Formula & Symmetry & Theory & ε$_2$^inter(0.5 eV) & ε$_2$^inter(0.75 eV) & ε$_2$^inter(1 eV) & ε$_2$^inter(1.25 eV) & ε$_2$^inter(1.5 eV) & ε$_2$^inter(2 eV) \\
\hline
MoNbTa$_2$B$_4$ & Amm2 & r2SCAN & 51 & 37 & 31 & 29 & 28 & 22 \\